DFT results

When Ta2MoCN2 (space group Amm2) is calculated with r2SCAN, the density of states within about 0.2 eV of the Fermi level is 0.166 states/eV per atom. We ran PBE on LiAuPbN2 (space group P-4m2) and found that its density of states within about 0.2 eV of the Fermi level is 0.274 states/eV per atom. We ran PBEsol on LuYNi4Si4 (space group C2/m) (+0.75% biaxial strain in the (001) plane) and found that its density of states within about 0.2 eV of the Fermi level is 0.614 states/eV per atom, its energy relative to the unstrained cell is 1.420 meV/atom and its mean in-plane stress, positive in tension is 2.138 GPa. When Zn5Ga (space group P-6m2) (-3% uniaxial strain along [1-100]) is calculated with PBEsol (remark: doubtful: the k-mesh, or the interpolation on it, may be too coarse), the density of states within about 0.2 eV of the Fermi level is 0.252 states/eV per atom.